DFT results

| Compound | Space group | System | Theory | Remark | Result |
|---|---|---|---|---|---|
| Ba₅P₂O₂ | No. 46 | holes | HSE06 with spin–orbit coupling | - | S at carrier concentration 1e+18 cm⁻³ and T = 300 K 640 μV/K; S at carrier concentration 1e+19 cm⁻³ and T = 300 K 441 μV/K; S at carrier concentration 1e+20 cm⁻³ and T = 300 K 244 μV/K; S at carrier concentration 1e+21 cm⁻³ and T = 300 K 61 μV/K |
| pyrochlore Tl₂Pt₂O₇ | - | electrons | r2SCAN with spin–orbit coupling | The undoped crystal's own electrons and holes change the coefficient by 10 μV/K or more up to 10¹⁸ per cm³ at 900 K, and the second set's often at heavier doping and lower temperature too. Those values hang on the gap, and on giving electrons and holes the same relaxation time. r2SCAN usually makes a gap too narrow. HSE06 gives these bands a gap of 1.70 eV | S at carrier concentration 1e+18 cm⁻³ and T = 300 K -403 μV/K; S at carrier concentration 1e+19 cm⁻³ and T = 300 K -212 μV/K; S at carrier concentration 1e+20 cm⁻³ and T = 300 K -70 μV/K |
| Cu₂Ga₂Te₃Se | No. 5 | electrons | r2SCAN with spin–orbit coupling | The undoped crystal's own electrons and holes change the coefficient by 10 μV/K or more up to 10¹⁸ per cm³ at 900 K, and the second set's often at heavier doping and lower temperature too. Those values hang on the gap, and on giving electrons and holes the same relaxation time. r2SCAN usually makes a gap too narrow. HSE06 gives these bands a gap of 1.19 eV | S at carrier concentration 1e+18 cm⁻³ and T = 300 K -192 μV/K; S at carrier concentration 1e+19 cm⁻³ and T = 300 K -106 μV/K; S at carrier concentration 1e+20 cm⁻³ and T = 300 K -64 μV/K |
| La2ReO5 | I4/m | electrons | r2SCAN with spin–orbit coupling | The undoped crystal's own electrons and holes change the coefficient by 10 μV/K or more up to 10¹⁹ per cm³ at 900 K, and the second set's often at heavier doping and lower temperature too. Those values, of which some even have their sign reversed, hang on the gap, and on giving electrons and holes the same relaxation time. r2SCAN usually makes a gap too narrow. HSE06 gives these bands a gap of 1.98 eV | S at carrier concentration 1e+18 cm⁻³ and T = 300 K -714 μV/K; S at carrier concentration 1e+19 cm⁻³ and T = 300 K -516 μV/K; S at carrier concentration 1e+20 cm⁻³ and T = 300 K -319 μV/K; S at carrier concentration 1e+21 cm⁻³ and T = 300 K -126 μV/K |
| AgZnInSe₃ | No. 8 | holes | HSE06 with spin–orbit coupling | - | S at carrier concentration 1e+18 cm⁻³ and T = 300 K 555 μV/K; S at carrier concentration 1e+19 cm⁻³ and T = 300 K 357 μV/K; S at carrier concentration 1e+20 cm⁻³ and T = 300 K 165 μV/K; S at carrier concentration 1e+21 cm⁻³ and T = 300 K 28 μV/K |
| YN | P63/mmc | electrons | HSE06 with spin–orbit coupling | - | S at carrier concentration 1e+18 cm⁻³ and T = 300 K -439 μV/K; S at carrier concentration 1e+19 cm⁻³ and T = 300 K -246 μV/K; S at carrier concentration 1e+20 cm⁻³ and T = 300 K -88 μV/K; S at carrier concentration 1e+21 cm⁻³ and T = 300 K -21 μV/K |
| SnP₂Se₃S₃ | No. 146 | electrons | r2SCAN with spin–orbit coupling | The undoped crystal's own electrons and holes change the coefficient by 10 μV/K or more up to 10¹⁸ per cm³ at 900 K, and the second set's often at heavier doping and lower temperature too. Those values hang on the gap, and on giving electrons and holes the same relaxation time. r2SCAN usually makes a gap too narrow. HSE06 gives these bands a gap of 1.51 eV | S at carrier concentration 1e+18 cm⁻³ and T = 300 K -375 μV/K; S at carrier concentration 1e+19 cm⁻³ and T = 300 K -191 μV/K; S at carrier concentration 1e+20 cm⁻³ and T = 300 K -106 μV/K; S at carrier concentration 1e+21 cm⁻³ and T = 300 K -62 μV/K |
| Y3Cu3Sb4 | I-43d | electrons | r2SCAN with spin–orbit coupling | The undoped crystal's own electrons and holes change the coefficient by 10 μV/K or more up to 10¹⁹ per cm³ at 600 K and up to 10¹⁹ at 900 K, and the second set's often at heavier doping and lower temperature too. Those values hang on the gap, and on giving electrons and holes the same relaxation time. r2SCAN usually makes a gap too narrow. HSE06 gives these bands a gap of 0.51 eV | S at carrier concentration 1e+18 cm⁻³ and T = 300 K -385 μV/K; S at carrier concentration 1e+19 cm⁻³ and T = 300 K -198 μV/K; S at carrier concentration 1e+20 cm⁻³ and T = 300 K -64 μV/K; S at carrier concentration 1e+21 cm⁻³ and T = 300 K -31 μV/K |
| PtSi₃P₂ | No. 1 | electrons | HSE06 with spin–orbit coupling | - | S at carrier concentration 1e+18 cm⁻³ and T = 300 K -365 μV/K; S at carrier concentration 1e+19 cm⁻³ and T = 300 K -180 μV/K; S at carrier concentration 1e+20 cm⁻³ and T = 300 K -59 μV/K; S at carrier concentration 1e+21 cm⁻³ and T = 300 K -43 μV/K |
| Ba4AgAuO6 | Cmcm | holes | r2SCAN with spin–orbit coupling | - | S at carrier concentration 1e+18 cm⁻³ and T = 300 K 552 μV/K; S at carrier concentration 1e+19 cm⁻³ and T = 300 K 355 μV/K; S at carrier concentration 1e+20 cm⁻³ and T = 300 K 172 μV/K; S at carrier concentration 1e+21 cm⁻³ and T = 300 K 50 μV/K |
| Mg₆HfO₈ | No. 225 | electrons | r2SCAN with spin–orbit coupling | - | S at carrier concentration 1e+18 cm⁻³ and T = 300 K -369 μV/K; S at carrier concentration 1e+19 cm⁻³ and T = 300 K -182 μV/K; S at carrier concentration 1e+20 cm⁻³ and T = 300 K -53 μV/K |
| CaPd₂F₆ | No. 15 | holes | HSE06 with spin–orbit coupling | - | S at carrier concentration 1e+18 cm⁻³ and T = 300 K 659 μV/K; S at carrier concentration 1e+19 cm⁻³ and T = 300 K 460 μV/K; S at carrier concentration 1e+20 cm⁻³ and T = 300 K 262 μV/K; S at carrier concentration 1e+21 cm⁻³ and T = 300 K 76 μV/K |
| BaCdAsF | No. 129 | holes | r2SCAN with spin–orbit coupling | - | S at carrier concentration 1e+18 cm⁻³ and T = 300 K 497 μV/K; S at carrier concentration 1e+19 cm⁻³ and T = 300 K 302 μV/K; S at carrier concentration 1e+20 cm⁻³ and T = 300 K 130 μV/K; S at carrier concentration 1e+21 cm⁻³ and T = 300 K 47 μV/K |
| GaGeS | R-3m | electrons | HSE06 with spin–orbit coupling | - | S at carrier concentration 1e+18 cm⁻³ and T = 300 K -271 μV/K; S at carrier concentration 1e+19 cm⁻³ and T = 300 K -106 μV/K; S at carrier concentration 1e+20 cm⁻³ and T = 300 K -32 μV/K |
| monoclinic Ba₂MgSi₂O₇ | - | holes | HSE06 with spin–orbit coupling | - | S at carrier concentration 1e+18 cm⁻³ and T = 300 K 699 μV/K; S at carrier concentration 1e+19 cm⁻³ and T = 300 K 500 μV/K; S at carrier concentration 1e+20 cm⁻³ and T = 300 K 303 μV/K; S at carrier concentration 1e+21 cm⁻³ and T = 300 K 121 μV/K |
| BiSiTe3 | R-3 | electrons | r2SCAN with spin–orbit coupling | The undoped crystal's own electrons and holes change the coefficient by 10 μV/K or more up to 10¹⁸ per cm³ at 600 K and up to 10¹⁹ at 900 K, and the second set's often at heavier doping and lower temperature too. Those values hang on the gap, and on giving electrons and holes the same relaxation time. r2SCAN usually makes a gap too narrow. HSE06 gives these bands a gap of 0.39 eV | S at carrier concentration 1e+18 cm⁻³ and T = 300 K -275 μV/K; S at carrier concentration 1e+19 cm⁻³ and T = 300 K -125 μV/K; S at carrier concentration 1e+20 cm⁻³ and T = 300 K -63 μV/K; S at carrier concentration 1e+21 cm⁻³ and T = 300 K -23 μV/K |
| CuPt-ordered InGaAs2 | R3m | electrons | HSE06 with spin–orbit coupling | - | S at carrier concentration 1e+18 cm⁻³ and T = 300 K -122 μV/K; S at carrier concentration 1e+19 cm⁻³ and T = 300 K -41 μV/K |
| CaAu2F8 | I422 | electrons | r2SCAN with spin–orbit coupling | - | S at carrier concentration 1e+18 cm⁻³ and T = 300 K -697 μV/K; S at carrier concentration 1e+19 cm⁻³ and T = 300 K -499 μV/K; S at carrier concentration 1e+20 cm⁻³ and T = 300 K -303 μV/K; S at carrier concentration 1e+21 cm⁻³ and T = 300 K -130 μV/K |
| In₂O₃ | No. 62 | electrons | HSE06 with spin–orbit coupling | - | S at carrier concentration 1e+18 cm⁻³ and T = 300 K -266 μV/K; S at carrier concentration 1e+19 cm⁻³ and T = 300 K -101 μV/K; S at carrier concentration 1e+20 cm⁻³ and T = 300 K -26 μV/K |
| Sr₂ZrO₄ | No. 55 | holes | HSE06 with spin–orbit coupling | - | S at carrier concentration 1e+18 cm⁻³ and T = 300 K 658 μV/K; S at carrier concentration 1e+19 cm⁻³ and T = 300 K 461 μV/K; S at carrier concentration 1e+20 cm⁻³ and T = 300 K 272 μV/K; S at carrier concentration 1e+21 cm⁻³ and T = 300 K 111 μV/K |
| SrAl₂(PO₄)₂F₂ | No. 19 | holes | HSE06 with spin–orbit coupling | The holes are so heavy that they may hop rather than move in bands, which the calculation assumes | S at carrier concentration 1e+18 cm⁻³ and T = 300 K 738 μV/K; S at carrier concentration 1e+19 cm⁻³ and T = 300 K 540 μV/K; S at carrier concentration 1e+20 cm⁻³ and T = 300 K 343 μV/K; S at carrier concentration 1e+21 cm⁻³ and T = 300 K 156 μV/K |
| bridgmanite (MgSiO3) | Pnma | holes | r2SCAN with spin–orbit coupling | - | S at carrier concentration 1e+18 cm⁻³ and T = 300 K 694 μV/K; S at carrier concentration 1e+19 cm⁻³ and T = 300 K 496 μV/K; S at carrier concentration 1e+20 cm⁻³ and T = 300 K 304 μV/K; S at carrier concentration 1e+21 cm⁻³ and T = 300 K 146 μV/K |
| Cu₂HgGeTe₂S₂ | No. 42 | electrons | r2SCAN with spin–orbit coupling | The undoped crystal's own electrons and holes change the coefficient by 10 μV/K or more up to 10¹⁹ per cm³ at 300 K, up to 10¹⁹ at 600 K and up to 10²⁰ at 900 K, and the second set's often at heavier doping and lower temperature too. Those values hang on the overlap, and on giving electrons and holes the same relaxation time. r2SCAN can close a real gap. HSE06 gives these bands a gap of 0.40 eV | S at carrier concentration 1e+18 cm⁻³ and T = 300 K -18 μV/K; S at carrier concentration 1e+19 cm⁻³ and T = 300 K -39 μV/K; S at carrier concentration 1e+20 cm⁻³ and T = 300 K -44 μV/K |
| Rb2KHoF6 | Fm-3m | holes | HSE | The holes are so heavy that they may hop rather than move in bands, which the calculation assumes | S at carrier concentration 1e+18 cm⁻³ and T = 300 K 903 μV/K; S at carrier concentration 1e+19 cm⁻³ and T = 300 K 705 μV/K; S at carrier concentration 1e+20 cm⁻³ and T = 300 K 506 μV/K; S at carrier concentration 1e+21 cm⁻³ and T = 300 K 308 μV/K |